Simulation summary

With rev-vdW-DF2 on r2SCAN+rVV10 geometries, we obtain for an isolated Ni atom on free-standing Stone-Wales-defected graphene (remark: the same calculation in r2SCAN+rVV10 missed its lab check) an adsorption energy at the most stable site, relative to the isolated atom (positive = bound) of 1.92 eV, an energy at the penetration transition state, referenced to the free atom of 1.16 eV, an energy at the most stable site relative to an adatom on the pristine sheet of -0.41 eV and an energy of the penetration transition state referenced to the adatom on the pristine sheet of 2.67 eV.
Calculations on a single Ag atom on free-standing graphene with a divacancy, 4 rim atoms replaced by N and O in turn with HSE06+rVV10 on r2SCAN+rVV10 geometries (remark: the same calculation in r2SCAN+rVV10 missed its lab check) yield an adsorption energy at the most stable site, relative to the isolated atom (positive = bound) of 1.24 eV, an energy at the penetration transition state, referenced to the free atom of 0.16 eV, an energy at the most stable site relative to an adatom on the pristine sheet of -1.06 eV and an energy of the penetration transition state referenced to the adatom on the pristine sheet of 0.34 eV.
With RPBE on r2SCAN+rVV10 geometries, we obtain for one Zn atom on unsupported monolayer h-BN with a di-vacancy defect (remark: the same calculation in r2SCAN+rVV10 missed its lab check) an adsorption energy at the most stable site, relative to the isolated atom (positive = bound) of 4.16 eV and an energy at the most stable site relative to an adatom on the pristine sheet of -4.26 eV.
With rev-vdW-DF2 on r2SCAN+rVV10 geometries, we obtain for one W atom on free-standing monolayer h-BN with a 21.8° tilt boundary of pentagons and heptagons, with N-N bonds (remark: the same calculation in r2SCAN+rVV10 missed its lab check) an adsorption energy at the most stable site, relative to the isolated atom (positive = bound) of 3.51 eV and an energy at the most stable site relative to an adatom on the pristine sheet of -3.16 eV.
With r²SCAN, we obtain for the Ru-O pair (Ru on Al's site and interstitial O) in Al [Fm-3m] (108-site supercell, 3.37 Å apart, sharing 2 host neighbours, O beside 4 Al) (remark: not checked against measurements; may not be converged with the k-mesh) an E_b (positive if bound) of 0.066 eV.
Calculations on the substitutional Ru-F pair (both on Cu sites) in Cu [Fm-3m] (108-site supercell, 4.05 Å apart, on lattice sites 3.57 Å apart, sharing no host neighbours) with PBEsol on rescaled r2SCAN geometries (remark: the same calculation in r2SCAN missed its lab check on indium's pairs in Cu and Ag) yield an E_b (positive if bound) of -0.001 eV.
With RPBE on r2SCAN+rVV10 geometries, we obtain for single Hf atom on a freestanding hexagonal-phase SiO2 bilayer, pristine (remark: the same calculation in r2SCAN+rVV10 missed its lab check; a lower state that displaces an atom of the sheet isn't counted) an adsorption energy at the most stable site, relative to the isolated atom (positive = bound) of 1.25 eV.
With rev-vdW-DF2 on r2SCAN+rVV10 geometries, we obtain for one Se atom on free-standing monovacancy (V_C) graphene (remark: barely checked against measurements) an adsorption energy at the most favorable site (isolated-atom reference, positive if exothermic) of 5.79 eV.
With rev-vdW-DF2 on r2SCAN+rVV10 geometries, we obtain for single Zn atom on freestanding pristine monolayer 1H-WSe2 (remark: the same calculation in r2SCAN+rVV10 missed its lab check) an adsorption energy at the most stable site, relative to the isolated atom (positive = bound) of 0.14 eV and an energy at the penetration transition state, referenced to the free atom of 4.28 eV.
With r2SCAN+rVV10, we obtain for one Ga atom on free-standing monolayer h-BN with a four-atom hole (one B and its three neighbours) (remark: this method missed its lab check) an adsorption energy at the most stable site, relative to the isolated atom (positive = bound) of 1.25 eV, an energy relative to bulk Ga at its deepest site of 1.78 eV and an energy at the most stable site relative to an adatom on the pristine sheet of -0.93 eV.
With r2SCAN+rVV10, we obtain for one K atom on free-standing single-layer 1T-PtSe2 with one Pt atom removed (remark: this method missed its lab check; a much deeper state that heals the lattice may be missing) an adsorption energy at the most stable site, relative to the isolated atom (positive = bound) of 2.98 eV, an energy relative to bulk K at its deepest site of -2.06 eV and an energy at the most stable site relative to an adatom on the pristine sheet of -0.95 eV.
With r2SCAN+rVV10, we obtain for Ca single atom on pristine GaSe monolayer, free-standing (remark: this method missed its lab check) an adsorption energy at the most stable site, relative to the isolated atom (positive = bound) of 1.80 eV, an energy at the penetration transition state, referenced to the free atom of -0.35 eV, an energy relative to bulk Ca at its deepest site of 0.44 eV and an E_f of the penetration transition state (μ_Ca = bulk Ca) of 1.89 eV.
With r2SCAN+rVV10 on rev-vdW-DF2 geometries, we obtain for single Cs atom on suspended single-layer 1H-NbS2 with one V_S in the top face (remark: this method missed its lab check; noisy, as this method makes the sheet falsely magnetic; a site away from the opening is lower) an adsorption energy at the most stable site, relative to the isolated atom (positive = bound) of 3.82 eV and an energy at the most stable site relative to an adatom on the pristine sheet of 0.04 eV.
Calculations on one Rh atom on substrate-free monolayer 1H-WS2 with a W-centred vacancy including three of its first-shell S atoms (cut from the top face) with RPBE on r2SCAN+rVV10 geometries (remark: the same calculation in r2SCAN+rVV10 missed its lab check) yield an adsorption energy at the most stable site, relative to the isolated atom (positive = bound) of 6.04 eV, an energy at the penetration transition state, referenced to the free atom of -4.89 eV, an energy at the most stable site relative to an adatom on the pristine sheet of -3.99 eV and an energy of the penetration transition state referenced to the adatom on the pristine sheet of -2.84 eV.
Calculations on single Mg atom on freestanding pristine monolayer 1T-TiS2 with r2SCAN+rVV10 (remark: this method missed its lab check) yield an adsorption energy at the most stable site, relative to the isolated atom (positive = bound) of 2.85 eV, an energy at the penetration transition state, referenced to the free atom of 0.19 eV, an energy relative to bulk Mg at its deepest site of -1.04 eV and an E_f of the penetration transition state (μ_Mg = bulk Mg) of 2.00 eV.
Calculations on one Br atom on free-standing graphene with a single C vacancy with HSE06-D3(BJ) on r2SCAN+rVV10 geometries (remark: barely checked against measurements) yield an adsorption energy at the most favorable site (isolated-atom reference, positive if exothermic) of 2.39 eV and an energy relative to ½ Br2 (at its deepest site) of -1.24 eV.